Calculated properties

Crystal; Space group; Case; Theory; Result
InB4NP4; R3m; cell parameters taken from GaB4NP4; PBEsol; density of states within about 0.2 eV of the Fermi level 0.250 states/eV per atom
La2Ni4InSi3; P-4m2; -4.5% uniaxial strain along [100]; PBEsol; "density of states within about 0.2 eV of the Fermi level 0.714 states/eV per atom; energy relative to the unstrained cell 12.52 meV/atom; uniaxial stress, positive in tension -5.364 GPa"